DFT results

| Formula | Case | Theory | Remark | Result |
|---|---|---|---|---|
| Pca2_1 Hf0.5Zr0.5O2 (011) slab in vacuum (8 cation layers) | polar axis c, Hf and Zr in alternate planes, with 1 × (O²⁻ added on the positive face and O²⁻ taken off on the negative face) per 37 Å² cell | r2SCAN on r2SCAN+rVV10 geometries | not checked against measurements; includes the effect of the field from its faces' net charge; it may have no barrier to the lower form; only metastable | surface excess energy per unit area relative to the parent crystal, averaged over both sides 1.791 J/m2; energy above the bulk monoclinic (P21/c) polymorph 578.3 meV per cation |
| free-standing (011) slab of antipolar orthorhombic (Pbca) ZrO2 with 3 cation layers | orientation given in the axes of a 10.1 × 5.3 × 5.1 Å cell, both faces clean | LDA on r2SCAN+rVV10 geometries | not checked against measurements; the film left that phase as it relaxed, and what it became depends on the search | surface excess energy per unit area relative to the parent crystal, averaged over both sides 1.667 J/m2; energy above the bulk monoclinic (P21/c) polymorph 1304.5 meV per cation; absolute electrostatic potential energy difference between the vacuum regions on either side of the slab 0.01 eV |
| a free-standing (010) film of 2 cation layers cut from antipolar orthorhombic (Pbca) HfO2 | indexed on a 10.0 × 5.2 × 5.0 Å cell, bare | one-shot HSE06 on r2SCAN+rVV10 orbitals and geometries | not checked against measurements; the film left that phase as it relaxed, and what it became depends on the search | surface excess energy per unit area relative to the parent crystal, averaged over both sides 1.290 J/m2; energy above the bulk monoclinic (P21/c) polymorph 1069.5 meV per cation |